DFT results

Q: What does r²SCAN give for KBiO3 (I4/mcm)?
A: The formation energy per atom is -1.22 eV/atom.

Q: What does scattering in proportion to the density of states in r2SCAN with spin-orbit coupling give for LiGe₃SbTe₅ (R3m) (temperature: 600)?
A: The undoped Seebeck coefficient at 600 K (scattering rate proportional to the DOS) is -116 μV K⁻¹.